Within r²SCAN with semicore states, an O atom (bonded to 4 Zn at 1.95 to 2.12 Å) in a-In–Ga–Zn–O with cation ratio In:Ga:Zn = 1:3:6 (pristine structure from quench run 7) (remark: such values missed their lab check; a learned potential made the glass) is found to have a quadrupole coupling C_Q of ¹⁷O of 4.36 MHz. Within r²SCAN on HSE06 geometries, the point defect Siᵢ in 4H-SiC (4H polytype, charge +1, spin 1/2, about C1 symmetry, nucleus: C with 5 Si at 1.86 to 2.04 Å, 2.0 Å from the atom with the most spin) (remark: this charge is never the stable one; probably depends on the cell's size; sensitive to the k-mesh; rough, as it's sensitive to the k-mesh; in a test radical the isotropic part was over 25% off the all-electron value) is found to have an isotropic ¹³C hyperfine coupling a of 72.4 MHz and an axial ¹³C hyperfine coupling b (A∥ = a + 2b) of -1.08 MHz. Within HISS, the V_C–Hᵢ center in C (space group Fd3̄m, #227) (net magnetization 2 μB (q = -1), 1 μB (q = -2)) (remark: this method missed its lab check) is found to have a transition level above valence band (-1/-2) of 4.92 eV and a transition level below conduction band (-1/-2) of 1.10 eV. the gas-phase dissociative ionization e⁻ + SiI(NMe2) → SiI + NMe2⁺ (rearranged) + 2 e⁻ was studied in ωB97M-V//ωB97X-D3(BJ) (remark: not checked against measurements), where its thermochemical threshold energy at 0 K equals 9.72 eV. The point defect Si_Ga in luzonite-type Ga₀.₇₅Al₀.₂₅As (ordered phase of the alloy, optimal growth conditions for incorporation, chemical potentials of -0.16 eV (Si) and -0.82 eV (Ga) relative to their elemental references) was studied in r²SCAN with HSE06 band edges + a hydrogenic model with r²SCAN's band mass (remark: not checked against measurements), where its formation energy with Fermi level at valence band top (charge 0) equals 1.22 eV. Within DFT-HSE06, the O-site Cl dopant in amorphous InGaZnO (In/Ga/Zn = 5/1/3) (first shell of the O site before the defect is introduced: Zn at 2.10 Å, In at 2.10, 2.12 and 2.33 Å) (remark: a learned potential made the glass; not checked against measurements; one site in one model; includes a lasting rearrangement of the glass) is found to have a Fermi level, counted upwards from the conduction band minimum, at which the ion takes two electrons and parts into a neutral O vacancy and a distant ion (charge +1) of 0.95 eV. Within RPBE//r²SCAN+rVV10, the reaction Zr* + 4 F* + TMEDA(g) → Zr vacancy + ZrF4(TMEDA)(g) (TMEDA = tetramethylethylenediamine) at a top Zr atom (originally bonded to 6 F; already out on the surface, 6.4 Å from its lattice site) on fluorinated monoclinic ZrO2(-111), with 18.0 F per nm² (in a rebuilt form of the surface, 1.33 nm² cell) (remark: not checked against measurements; the surface has many rebuilt forms, and lower ones may exist; the surface is metastable, as it has a lower form) is found to have an overall reaction energy per atom removed of 0.00 eV. An In atom (bonded to 5 O and 1 H; to 5 O without the defect; 1.93 Å from the defect) at interstitial H (charge -1; as H on metal; nearest metals In at 1.9 Å, In at 1.9 Å, Ga at 3.2 Å, Ga at 3.3 Å and Ga at 3.3 Å) in amorphous In-Ga-Zn oxide (In:Ga:Zn = 3:1:1) was studied in DFT-r2SCAN (remark: such values missed their lab check, which had only other elements; a learned potential made the glass; usually not the lowest form at this charge), where its quadrupole coupling C_Q of ¹¹⁵In equals -158 MHz and its field-gradient asymmetry η equals 0.63. Within rev-vdW-DF2, Co(CO)₄* → Co(CO)₃* + CO* on Si-terminated CoSi₂(111) with 5.4 CH₃ nm⁻² preadsorbed (simulation cell of 1.12 nm² in the surface plane) (remark: this method missed its lab check on clean surfaces' barriers; the surface itself rearranges; any barrier to entering the layer is left out; only an estimate, as no saddle converged) is found to have an energy of the transition state relative to the gas-phase reactant of -1.63 eV. An O atom (bonded to 3 Ga at 1.79 to 2.08 Å) in amorphous In-Ga oxide (In:Ga = 1:2) (defect-free, quenched sample 4) was studied in LAK on r²SCAN geometries (remark: such values missed their lab check; a learned potential made the glass), where its quadrupole coupling C_Q of ¹⁷O equals 4.38 MHz. the reaction SiH₃CH₃* → CH₃* + SiH₃* on Si-terminated tetragonal MoSi₂(112) precovered with 6.5 Br per nm² (simulation cell of 1.24 nm² in the surface plane) was studied in RPBE//rev-vdW-DF2 (remark: the layer has a lower arrangement that the search missed; the surface itself rearranges; the layer rearranges into a higher form than its reference, and a lower one may exist), where its energy of the transition state relative to the gas-phase reactant equals 3.69 eV and its energy of the transition state less that on the clean surface, both relative to the gas equals 2.07 eV. Within BEEF-vdW on rev-vdW-DF2 geometries, an ordered monolayer of the phosphonic acid C6H2F5O3P (R-PO(OH)2 → RPO3H* + H*, R = pentafluorophenyl, H* on a surface anion) on clean (1̄11) surface of monoclinic HfO₂ (remark: this kind of calculation missed its lab check; at one density or more, protons moved, so the layer isn't quite the equation's product) is found to have a packing density with the lowest energy per molecule (out of 2.29 and 3.44) of 2.29 molecules/nm². Within r²SCAN+rVV10, initially clean amorphous Al₂O₃ with 0.9 O atoms per nm² each replaced by 2 Br (lateral cell area of 1.11 nm²) (remark: a rebuilt layer, which a real surface needn't reach; from a provisional projection; one patch of a glass that a learned potential made) is found to have a mean Br-Al ICOHP (added Br bonded to 1 Al) of -7.31 eV and a mean Br-Al bond order ICOBI (added Br bonded to 1 Al) of 0.98. Within TASK on r²SCAN geometries, GaN:Zr (P6₃mc) with [Zr] = 6.1×10²⁰ cm⁻³ (1.39% of Ga sites) (periodic neutral impurities, r2SCAN lattice of the undoped host, spin-orbit coupling neglected) (remark: not checked against measurements) is found to have a Fermi level above the conduction band edge of 0.925 eV. Within DFT-r2SCAN, the point defect Fᵢ in IrSi (space group Pnma, #62) (alternative low-energy site, F coordinated by 1 Si, 1.07 Å from the nearest ideal Si position) is found to have a vibrational energy ħω of F in the fixed host (lowest of three modes) of 31 meV, a vibrational energy ħω of F in the fixed host (middle of three modes) of 46 meV and a vibrational energy ħω of F in the fixed host (highest of three modes) of 66 meV. Within transition-state theory with Eckart tunneling on PBE0-D3(BJ)//ωB97X-D3(BJ), the gas-phase ligand exchange Ru(CH3)Cp(CO)2 + AlCl3 → Ru(CH3)Cl(CO)2 + AlCpCl2 (remark: not checked against measurements; in ωB97M-V at 300 °C it's limited by the products' separation, so only an upper bound; a lower saddle may exist) is found to have a log10 of the rate constant in cm³ molecule⁻¹ s⁻¹ (100 °C, high-pressure limit) of -29.0, a log10 of the rate constant in cm³ molecule⁻¹ s⁻¹ (200 °C, high-pressure limit) of -24.3, a log10 of the rate constant in cm³ molecule⁻¹ s⁻¹ (300 °C, high-pressure limit) of -21.3 and a log10 of the rate constant in cm³ molecule⁻¹ s⁻¹ (400 °C, high-pressure limit) of -19.4. Within HSE06 on r²SCAN geometries, an O atom (bonded to 2 In and 2 Zn; to 2 In and 1 Ga without the defect; 3.05 Å from the defect) at interstitial H (charge -1; as a hydroxyl; nearest metals Ga at 2.3 Å, Zn at 2.4 Å, Zn at 2.7 Å, In at 2.8 Å and Ga at 2.8 Å) in amorphous In-Ga-Zn oxide (In:Ga:Zn = 1:3:2) (remark: such values missed their lab check; a learned potential made the glass; metals trap two of the electrons, and in HSE06 such forms are almost never as stable as charge +1; includes a lasting rearrangement of the glass; the sign means little, as η is near 1) is found to have a quadrupole coupling C_Q of ¹⁷O of 3.89 MHz. Within DFT-PBEsol, Al₂Se₂Te quintuple layer of α-In₂Se₃ type (Te-Al-Se-Al-Se from the top) (relative to the polar form with its fourfold metal at the bottom, AbCaB form (both metals sixfold, middle anion centred), own relaxed lattice) (remark: not checked against measurements; the gap closes away from the polar form, so it's sensitive to the k-mesh) is found to have an energy relative to the polar form of 148.79 meV per 5-atom cell. Within PBEsol on r²SCAN+rVV10 geometries, a substrate-free ZrO₂ film 6 cation layers thick, cut parallel to the (101) plane of the tetragonal P42/nmc crystal (indexed on a 3.6 × 3.6 × 5.2 Å cell, with 2 H2O taken up on each face, doped with 2 N for O and 1 O vacancy per 45 Å² cell, dopants in the outermost cation layer) (remark: the same calculation in r2SCAN+rVV10 missed its lab check) is found to have a segregation energy from the film's middle (negative if favorable) of -1.544 eV per N. CH on Al/Co-terminated CoAl(110) with 7.7 preadsorbed Al(CH₃) per nm² (simulation cell of 0.91 nm² in the surface plane) was studied in rev-vdW-DF2, where its work function change on adsorption equals -0.08 eV and its highest harmonic wavenumber of the adsorbate equals 2986 cm-1. An O atom (neighbours Zn at 1.95 Å (which has 4 O), In at 2.12 Å (4 O), In at 2.15 Å (4 O), Zn at 2.26 Å (4 O); 2.56 Å from the defect) at an O vacancy (charge 0; the missing O was bonded to 1 In, 1 Ga and 2 Zn; nearest metals Ga at 1.6 Å, Zn at 1.7 Å, In at 2.1 Å, Zn at 2.6 Å and Ga at 3.3 Å) in a-In–Ga–Zn–O with cation ratio In:Ga:Zn = 1:1:4 was studied in DFT-r2SCAN (remark: such values missed their lab check; a learned potential made the glass), where its quadrupole coupling C_Q of ¹⁷O equals -2.89 MHz and its field-gradient asymmetry η equals 0.79. Within r²SCAN-D4//ωB97X-D3(BJ), the gas-phase protolysis PtH(CH3)(cod) + H2 → PtH2(cod) + CH4 (cod: 1,5-cyclooctadiene) (remark: the same calculation in ωB97M-V missed its lab check on activation energies) is found to have a transition-state enthalpy at 298 K (relative to the separated reactants, singlet path, step 2 of 2) of 93.6 kJ/mol. Within RPBE//rev-vdW-DF2, the reaction Al(CH3CH(CH2)CH3)(dmap)* → Al(CH3CH(CH2)CH3)* + dmap* on Al-terminated Ni2Al3(10-11) (dmap: 1-dimethylamino-2-propoxide) (remark: DFT didn't follow the whole path) is found to have an activation barrier from the adsorbed reactant of 0.80 eV. An O atom (bonded to 2 In and 2 Zn; 3.22 Å from the defect) at an O vacancy holding two H (charge 0; as one H on metal and a hydroxyl; the missing O was bonded to 3 In; nearest metals In at 2.0 Å, In at 2.2 Å, In at 2.3 Å, Zn at 3.0 Å and In at 3.2 Å) in amorphous InGaZnO4 was studied in DFT-r2SCAN (remark: such values missed their lab check; a learned potential made the glass; includes a lasting rearrangement of the glass; the sign means little, as η is near 1), where its quadrupole coupling C_Q of ¹⁷O equals -1.87 MHz and its field-gradient asymmetry η equals 1.